First-principles data

compound & case & functional & remark & net Ru loading per cycle at T = 100 °C [atoms/nm²] & net Ru loading per cycle at T = 200 °C [atoms/nm²] \\
\hline
thermal ALD of Ru on Ru(0001) from [RuCl2(CO)3]2, then H2O & doses: 10 Pa for 2 s then 100 Pa for 10 s, with 5 s purges & a mean-field microkinetic model on r²SCAN+rVV10//rev-vdW-DF2 (worse than guessing on published processes) & this model missed its lab check; the model has no sink for the precursor's carbon, so any that stays limits growth; no growth of Ru; that may be false, as this functional puts deposition too far uphill & 0.00 & 0.00 \\